Simulation summary

Formula & Symmetry & System & Functional & Remark & Result \\
\hline
the gas-phase dissociative ionization e⁻ + SiHI → SiH⁺ + I + 2 e⁻ & - & - & B2GP-PLYP-D3(BJ)//ωB97X-D3(BJ) & not checked against measurements & 0 K thermochemical threshold energy 10.85 eV \\
pristine Mo(110) & - & reaction MoCl5 → MoCl4* + Cl* at a full inhibitor layer of diethyl sulfide (bound by Et2S → C2H5S* + C2H5*; 2.6 per nm²), less one molecule per cell,, 1.54 nm² supercell & r²SCAN+rVV10 & an unconfirmed saddle; the inhibitors move aside, over an unknown barrier; the reference layer relaxed to a lower form & min of the two reacting Mo-Cl distances at the TS 2.46 Å; longer of the two reacting Mo-Cl distances at the TS 3.13 Å; reacting Mo-Mo distance at the TS 2.66 Å \\
amorphous InGaZnO4 (cooled at 3 K/ps) & - & O atom (bonded to 3 In and 1 Zn; 2.58 Å from the defect) at an O vacancy holding one H (charge +1; as H on metal; the missing O was bonded to 2 Ga and 1 Zn; nearest metals Ga at 1.8 Å, Ga at 2.0 Å, Zn at 2.7 Å, Zn at 2.9 Å and Zn at 3.2 Å) & r2SCAN & not checked against measurements; a learned potential made the glass; without the cell's charged background, about 0.2 eV higher per unit of positive charge; with the core hole its sign may differ & O 1s XPS binding energy shift (initial-state approximation) referenced to the mean of all O sites in the defect-free film -0.46 eV; change in the atom's initial-state O 1s binding energy on introducing the defect -0.62 eV \\
monoclinic ZrO$_{2}$, space group P21/c, with In on 12.5% and Nb on 12.5% of cation sites & - & relaxed lattice parameters and positions (zero stress), one Zr$_{24}$In$_{4}$Nb$_{4}$O$_{64}$ SQS, no configurational averaging & r²SCAN+rVV10 & not checked against measurements & calculated E$_{g}$ (counting any defect levels) 3.34 eV \\
cubic strontium titanium oxide & Pm$\bar{3}$m, cubic & boron-on-oxygen substitution ($\mathrm{B_{O}}$) & HSE06 + a hydrogenic model with r²SCAN's band mass & the host's gap is unsure & (+/0) defect level above the top of the valence band 3.33 eV; (+/0) defect level below the bottom of the conduction band 0.00 eV \\
reaction Rh(EtCp)(CO)2(g) → Rh(s) + cyclo[C(CHCH3)CHCHCHCH](g) + 2 CO(g) + 1/2 H2(g) & - & - & rev-vdW-DF2 & this method missed its lab check, putting depositions too far uphill & ΔE$_{elec}$ of reaction 2.54 eV; Gibbs reaction energy at 200 °C, all gases at 1 bar each 0.55 eV; Gibbs reaction energy at 300 °C, all gases at 1 bar each 0.19 eV; Gibbs reaction energy at 400 °C, all gases at 1 bar each -0.17 eV \\
EtCOOH adsorbed on amorphous Si3N4 with 4.3 NH2 and 4.3 NH per nm² & - & intact molecule, surface coverage 0.86 nm^-2 & ωB97M-V//r²SCAN+rVV10 & not checked against measurements; one small patch, and a learned potential made the glass; the surface is metastable, as it has a lower form & E$_{ad}$ (negative values indicate attraction to the surface) -1.00 eV \\
removal of one neutral bromine atom from gaseous IrCl3Br⁻ to leave IrCl3⁻ & - & - & ωB97M-V//ωB97X-D3(BJ) & not checked against measurements; includes a large, rough spin-orbit shift; a ground state's spin is unsure & dissociation energy D_0 2.76 eV \\
RP-structured Sr$_{3}$Zr$_{2}$O$_{7}$ & - & (001) film at -2% biaxial strain, space group Cmc21 & LDA & not checked against measurements & strain energy with respect to the stress-free structure 88.2 meV per formula unit; in-plane stress (σ$_{xx}$ + σ$_{yy}$)/2 (tensile positive) -4.0 GPa \\
SiH4 adsorbed on hydroxylated hexagonal La2O3(0001), with 10.0 OH per nm² & - & coverage 0.83 per nm², intact & HSE06-D3//r²SCAN+rVV10 & not checked against measurements; one of several forms of this termination; the surface is metastable, as it has a lower form & E$_{ad}$ (negative values indicate attraction to the surface) -0.56 eV \\
CF3 adsorbed on Si(100)-(2×1), with one Cl on each dimer atom & - & coverage 0.85 per nm², intact & r²SCAN+rVV10 & a bond of the surface opens & d$_{min}$(C_ads-Si_surf) 1.96 Å; largest C-F bond length change, adsorbed minus free molecule 0.035 Å \\
perovskite BaTiO3 with 3 Ca for Ba in 8 formula units & - & one quasi-random cell, stress-free, space group Pmm2, pseudocubic axes a ≤ b ≤ c & LDA & not checked against measurements; the perovskite cell's tilts and polarity may come from its cation order & average M–X–M angle between connected octahedra 171.6 ° \\